Computed values

Within r2SCAN+D3(BJ)-ATM, InAl<sub>3</sub>N<sub>4</sub> (#156) (pressure: 8 GPa) is found to have a minimum optical phonon frequency ω<sub>min</sub> at the Γ point (imaginary modes negative) of 93.74 cm-1 and a ⟨ε<sub>∞</sub>⟩ of 4.788.
Within Stillinger-Weber (force field), CdHgTe<sub>2</sub> (#115) (pressure: 2 GPa) is found to have a minimum optical phonon frequency ω<sub>min</sub> at the Γ point (imaginary modes negative) of 64.16 cm-1.